First-principles data

According to r2SCAN, a (110)-oriented PbTi2SnO6 surface (P4mm) has a surface energy of 0.78 J/m2. At the r2SCAN level, the (012) surface of RbCdAuS2 (Pcca) shows a surface energy of 0.36 J/m2. At the r2SCAN level, a (110)-oriented HfZr5N3 surface (Cmmm) shows a surface energy of 2.02 J/m2. At the r2SCAN+rVV10 level, a (111)-oriented Cu2HgSnTe2S2 surface (C2) shows a surface energy of 0.47 J/m2. At the r2SCAN level, the (01-12) surface of ScInF6 (R-3) shows a surface energy of 0.72 J/m2. At the r2SCAN+rVV10 level, the (20-21) surface of PaZr2 (P6/mmm) (remark: perhaps lowered by a distortion) shows a surface energy of 1.65 J/m2. According to LDA, a (011)-oriented Zr3RuO surface (Cmcm) has a surface energy of 2.13 J/m2. According to r2SCAN, the (100) surface of CuInAl4S8 (F-43m) has a surface energy of 0.37 J/m2. According to r2SCAN, a (11-1)-oriented La8Sc7RhO24 surface (P-1) has a surface energy of 1.37 J/m2. At the r2SCAN level, the (11-1) surface of PbZn31O16Se16 (C2) shows a surface energy of 0.51 J/m2. At the r2SCAN level, the (21-30) surface of CuAuGa2O4 (P-6m2) shows a surface energy of 1.10 J/m2. According to r2SCAN, a (120)-oriented RuB4 surface (Pmmn) has a surface energy of 2.42 J/m2. According to r2SCAN+U+rVV10, a (20-21)-oriented AuScO2 surface (P6_3/mmc) (remark: may be polar) has a surface energy of 1.29 J/m2. According to r2SCAN+rVV10, the (100) surface of Bi23TcTe24Se24 (Cm) has a surface energy of 0.35 J/m2. According to r2SCAN, the (0001) surface of TmZr5 (P-62m) has a surface energy of 1.67 J/m2. At the r2SCAN level, a (010)-oriented Zn2MnO4 surface (Pbam) shows a surface energy of 0.94 J/m2. At the r2SCAN+rVV10 level, a (210)-oriented ordered Ga0.5Al0.5N surface (Pna2_1) shows a surface energy of 2.42 J/m2. At the r2SCAN level, the (311) surface of Fe3Al (Fm-3m) shows a surface energy of 2.21 J/m2. According to r2SCAN, a (121)-oriented YAlO3 surface (Pnma) has a surface energy of 1.66 J/m2. At the r2SCAN+rVV10 level, the (0001) surface of Ti2AlN (P63/mmc) shows a surface energy of 2.57 J/m2. At the r2SCAN level, a (121)-oriented Zr3Fe4Si4 surface (Immm) shows a surface energy of 1.88 J/m2. At the r2SCAN+rVV10 level, a (10-13)-oriented GaSiS3 surface (P-31m) shows a surface energy of 0.27 J/m2. According to r2SCAN, the (103) surface of Ag2AlBS4 (I-4) has a surface energy of 0.61 J/m2. According to r2SCAN, a (110)-oriented Mg2InPN4 surface (Pmn2_1) has a surface energy of 1.55 J/m2.